| Formula | Functional | Shortest adatom–Zn bond length at the saddle point of the hop with the lowest activation energy [Å] | Adatom height at the transition state of the easiest hop, relative to the clean surface's outermost atom [Å] | Bader charge at the transition state for the most favourable hop [e] | Magnitude of the adatom's Hirshfeld spin moment at the transition state of the lowest-barrier hop [μB] |
|---|---|---|---|---|---|
| Rh/Zn(0001) (single adatom) | r2SCAN+rVV10 | 2.36 | 1.58 | -0.50 | 0.00 |